First-principles data

regular Hf-O bonding site near the all-amorphous interface of HfO2 on SiO2, 2.1 Å into the amorphous HfO2 from interface 1, total charge 0, reaction: among the atoms of Hf-O + NH3, a step that breaks Hf-O, Hf-O, Hf-O, Hf-O, Hf-O, Hf-O, Hf-O and N-H and forms Hf-O, Hf-N, Hf-O and O-H by r2SCAN+rVV10 + transition-state theory with a kT/h prefactor (remark: one path at one site in one model; a more direct path may be much lower; an end point may not be fully relaxed; more than one step, with one saddle converged; not checked against measurements) -> log10(kf/s⁻¹) with zero-point energy correction at 125 °C -19.3, log10(kf/s⁻¹) with zero-point energy correction at 400 °C -5.9
the gas-phase dissociative electron attachment e⁻ + Mo(O)MeCl → Mo(O)Me + Cl⁻ by ωB97M-V//ωB97X-D3(BJ) (remark: not checked against measurements) -> Eth (thermochemical, 0 K) 1.08 eV
gaseous NbF3, name: niobium trifluoride by ωB97M-V//ωB97X-D3(BJ) (remark: a ground state's spin is unsure) -> Nb 4d contribution to the orbital occupied by the extra electron at the optimized anion geometry 50 %, Nb 5s contribution to the orbital occupied by the extra electron at the optimized anion geometry 48 %, √⟨r²⟩ of the excess-electron orbital at the anion's equilibrium structure 2.0 Å
bare W(110), reaction Ru(C6H6)(chd) → C12H13Ru* + H* (by C-H scission; Ru(C6H6)(chd) = (benzene)(1,3-cyclohexadiene)ruthenium), 1.13 nm² cell by r2SCAN+rVV10 -> dTS(C–H) of the bond cleaved in the reaction 1.51 Å, lower bound on the imaginary frequency of the transition state 904 cm^-1, zero-point correction to the TS energy referenced to the separated reactants -0.43 eV
gas-phase ion-pair formation e⁻ + Ru(allyl)(CO)2 → Ru(CO)2⁺ + allyl⁻ + e⁻ by B2GP-PLYP-D3(BJ)//ωB97X-D3(BJ) (remark: not checked against measurements) -> Eth (thermochemical, 0 K) 10.45 eV
the reaction Mo(HF)(NH)F2* → Mo(NH)F2* + HF* on Mo/N-terminated β-Mo2N(001) by r2SCAN+rVV10//rev-vdW-DF2 (remark: this method puts whole depositions too far uphill) -> reaction energy with each species adsorbed separately -0.35 eV
gas-phase dissociation HfCl(NMe2)3⁺ → HfCl(NMe2)2⁺ + NMe2 by ωB97M-V//ωB97X-D3(BJ) (remark: not checked against measurements) -> D(0 K) 2.72 eV
reaction Ni(iPr-amd)2* → Ni(CH3CH(CH3)NC(CH3)NC(CH3)CH3)(iPr-amd)* + H* on Al/Ni-terminated NiAl(110) precovered with 21.9 Ni per nm², 1.64 nm² cell, iPr-amd: N,N'-diisopropylacetamidinate by harmonic transition-state theory on optB88-vdW//rev-vdW-DF2 (remark: the same calculation in rev-vdW-DF2 missed its lab check on clean surfaces' barriers; the barrier may be far too high, as the path may not begin at the reactant's lowest pose; the surface itself rearranges; may be too fast, as any rise to the separated fragments isn't counted) -> log10(k1/s⁻¹), forward step, T = 200 °C 2.3, log10(k1/s⁻¹), forward step, T = 300 °C 4.0, log10(k1/s⁻¹), forward step, T = 400 °C 5.2, log10 γ at 300 °C, γ = reaction probability per gas-surface collision 0.0
zinc-blende SiGe (space group F-43m), interstitial B, an ordered alloy, charge -1, Cs symmetry, local vibrational mode: the highest of 5 found about its light atoms by PBEsol at r2SCAN's lattice (remark: the defect has a further local mode, which wasn't calculated; may depend on the cell's size and k-points) -> harmonic vibrational frequency 645 cm^-1
two-atom system of uncharged Ba and W in free space, lowest electronic state found, the interaction energy over the bare nuclei's repulsion by scalar-relativistic r2SCAN (remark: not checked against measurements; lacks spin-orbit coupling, which matters here) -> screening function Φ(R = 2 Å) 7.97e-05, screening function Φ(R = 2.2 Å) 7.23e-06, screening function Φ(R = 2.4 Å) -3.14e-05, screening function Φ(R = 2.6 Å) -5e-05
CHCHCHCC* → CCHCHCC* + H* on Ru(10-11) by optB88-vdW//rev-vdW-DF2 (remark: the same calculation in rev-vdW-DF2 missed its lab check) -> Ea from the adsorbed reactant 0.54 eV
hexagonal pentatitanium trisilicide (Ti5Si3) (space group P6_3/mcm), vacancy-mediated migration of Na, on Ti's site, paired with a vacancy of Ti by DFT (r2SCAN) -> m_Na at the TS 0.0 Bohr magnetons, relaxation volume ΔV_rel at the transition state 8.8 Å^3, shortest Na–Si separation in the transition-state geometry 2.60 Å, shortest Na–Ti separation in the transition-state geometry 2.71 Å
otherwise H-covered Si(001)-2×1, reaction SiCl4(g) → SiCl3* + Cl* (dissociative adsorption) at the two atoms of one dimer (bare Si and bare Si), 2.36 nm² cell by r2SCAN+rVV10 -> d(Si–Si) at the TS (bond formed) 3.24 Å, d(Cl–Si) at the TS (bond formed) 2.41 Å, d(Si–Cl) at the TS (bond cleaved) 2.16 Å, lower bound on the imaginary frequency of the transition state 123 cm^-1
the gas-phase dissociative ionization e⁻ + AsH2(SMe) → AsH(SMe) + H⁺ + 2 e⁻ by r2SCAN-D4//ωB97X-D3(BJ) (remark: not checked against measurements) -> Eth (thermochemical, 0 K) 16.33 eV
gas-phase DI channel e⁻ + HfFCl → 2e⁻ + HfCl⁺ + F by CCSD(T)//ωB97X-D3(BJ) (remark: not checked against measurements; spin-contaminated) -> Eth (thermochemical, 0 K) 13.87 eV
a-HfO2 (6.7 OH/nm²), reaction [C6H5N]H* + Ru(EtCp)2 → [C6H5N]Ru(EtCp)* + EtCpH (Ru(EtCp)2 = bis(ethylcyclopentadienyl)ruthenium) at a full inhibitor layer of aniline (bound by aniline + OH* → C6H6N* + H2O; 4.2 per nm²), less one molecule per cell,, 1.19 nm² cell, gas at 10 Pa by transition-state theory on HSE06-D3(BJ)//r2SCAN+rVV10 (remark: not checked against measurements; one patch of a glass that a learned potential made; with estimated vibrations) -> log₁₀ of the net reaction rate per surface site (s⁻¹) at 150 °C, side reactions ignored -28.6, log₁₀ of the net reaction rate per surface site (s⁻¹) at 250 °C, side reactions ignored -23.5, log₁₀ of the net reaction rate per surface site (s⁻¹) at 350 °C, side reactions ignored -20.0